Simulation summary

| formula | symmetry | system | functional | remark | result |
|---|---|---|---|---|---|
| α-germanium | - | N_Ge-N_Ge complex, at the measured lattice, charge 0, D3d symmetry, atom: one of the defect's two N, with 3 Ge as neighbours | r²SCAN | a nearby empty level may soften the modes too much; the cell may be too small | largest wavenumber from the one-atom partial Hessian (rest of the lattice frozen) 543 cm⁻¹; single-atom vibrational frequency along the axis of intermediate stiffness with all other atoms frozen 541 cm⁻¹; lowest principal Einstein frequency of the atom with the rest of the lattice held fixed 251 cm⁻¹ |
| monoclinic zirconium(IV) oxide | P2₁/c, #14 | Si_Zr-Oᵢ complex, charge -2, at a 3-fold site of O, C1 symmetry, atom: the defect's Si, with 4 O as neighbours | r²SCAN | - | largest wavenumber from the one-atom partial Hessian (rest of the lattice frozen) 649 cm⁻¹; single-atom vibrational frequency along the axis of intermediate stiffness with all other atoms frozen 631 cm⁻¹; lowest principal Einstein frequency of the atom with the rest of the lattice held fixed 539 cm⁻¹ |
| wurtzite aluminium nitride | P6₃mc, #186 | C_N-O_N complex, charge 0, Cs symmetry, atom: the defect's C, with 4 Al as neighbours | PBEsol at r2SCAN's lattice | - | largest wavenumber from the one-atom partial Hessian (rest of the lattice frozen) 772 cm⁻¹ |
| rhombohedral lanthanum aluminium oxide | R-3c, #167 | N_O-V_La complex, charge +1, C1 symmetry, atom: the defect's N, with 2 O and 1 La as neighbours | r²SCAN | - | largest wavenumber from the one-atom partial Hessian (rest of the lattice frozen) 846 cm⁻¹; single-atom vibrational frequency along the axis of intermediate stiffness with all other atoms frozen 670 cm⁻¹; lowest principal Einstein frequency of the atom with the rest of the lattice held fixed 268 cm⁻¹ |
| wurtzite ZnO | P63mc | Cu on Zn's site next to S on O's site, charge +2, C1 symmetry, atom: the defect's S, with 1 O, 1 Cu and 2 Zn as neighbours | r²SCAN | - | largest wavenumber from the one-atom partial Hessian (rest of the lattice frozen) 425 cm⁻¹; single-atom vibrational frequency along the axis of intermediate stiffness with all other atoms frozen 363 cm⁻¹; lowest principal Einstein frequency of the atom with the rest of the lattice held fixed 299 cm⁻¹ |
| 4H-carborundum | P6₃mc, #186 | B_Si-Ga_Si complex, 4H polytype, charge 0, C1 symmetry, atom: the defect's B, with 3 C as neighbours | r²SCAN | - | largest wavenumber from the one-atom partial Hessian (rest of the lattice frozen) 711 cm⁻¹; single-atom vibrational frequency along the axis of intermediate stiffness with all other atoms frozen 656 cm⁻¹; lowest principal Einstein frequency of the atom with the rest of the lattice held fixed 419 cm⁻¹ |
| hafnium zirconate | Pc, #7 | N_O-Ta_Hf complex, polar orthorhombic phase, Hf and Zr in alternate (001) planes, charge -2, at a 4-fold site of O, C1 symmetry, atom: the defect's N, with 1 Ta, 2 Zr, 1 Hf and 4 O as neighbours | HSE06 at r2SCAN's lattice | - | largest wavenumber from the one-atom partial Hessian (rest of the lattice frozen) 701 cm⁻¹ |
| cubic calcium difluoride | Fm-3m, #225 | O_F-O_F complex, charge +1, D2h symmetry, atom: one of the defect's two O, with 1 O, 4 Ca and 4 F as neighbours | r²SCAN | - | largest wavenumber from the one-atom partial Hessian (rest of the lattice frozen) 841 cm⁻¹; single-atom vibrational frequency along the axis of intermediate stiffness with all other atoms frozen 381 cm⁻¹; lowest principal Einstein frequency of the atom with the rest of the lattice held fixed 200 cm⁻¹ |
| β-Ga2O3 | C2/m | C on O's site next to C on O's site, charge +1, at a 3-fold site of O, Ci symmetry, atom: the other of the defect's two C, with 1 C and 2 Ga as neighbours | r²SCAN | - | largest wavenumber from the one-atom partial Hessian (rest of the lattice frozen) 1184 cm⁻¹; single-atom vibrational frequency along the axis of intermediate stiffness with all other atoms frozen 597 cm⁻¹; lowest principal Einstein frequency of the atom with the rest of the lattice held fixed 404 cm⁻¹ |
| polar orthorhombic hafnium(IV) oxide | Pca2₁, #29 | point defect Si_Hf, charge -2, C1 symmetry, atom: the defect's Si, with 3 O as neighbours | HSE06 at r2SCAN's lattice | - | largest wavenumber from the one-atom partial Hessian (rest of the lattice frozen) 427 cm⁻¹ |
| beta-trisilicon tetranitride | P6₃/m, #176 | B_Si-P_Si complex, charge +1, C1 symmetry, atom: the defect's B, with 4 N as neighbours | r²SCAN | the defect has a further local mode, which wasn't calculated | largest wavenumber from the one-atom partial Hessian (rest of the lattice frozen) 782 cm⁻¹; single-atom vibrational frequency along the axis of intermediate stiffness with all other atoms frozen 685 cm⁻¹; lowest principal Einstein frequency of the atom with the rest of the lattice held fixed 512 cm⁻¹ |
| zinc-blende AlAs | F-43m | Si on Al's site, charge +1, Td symmetry, atom: the defect's Si, with 4 As as neighbours | PBEsol at r2SCAN's lattice | - | highest single-atom vibrational wavenumber in a 64-site cell with one k-point and all other atoms frozen 340 cm⁻¹ |